{"formula": "SnSi2", "sg": "I41/amd, no. 141", "xc": "PET-OMat-S (machine-learned potential)", "average volume per atom [Å³ per atom]": 25.1}
{"formula": "ZrClF", "sg": "P63/mmc, no. 194", "xc": "SCAN", "remark": "doubtful: it includes the strain energy of another functional's geometry", "ΔE_f [eV atom⁻¹]": -2.00}
{"formula": "Ti2V2Si3Pd", "sg": "Pmmm", "xc": "DFT (PBEsol)", "average volume per atom [Å³ per atom]": 13.4}
{"formula": "La6LuSc", "sg": "Pmm2, no. 25", "case": "superlattice period 1 + 1", "xc": "DFT (r2SCAN)", "mean Lu–neighbor distance (12 nearest neighbors) [angstrom]": 3.677}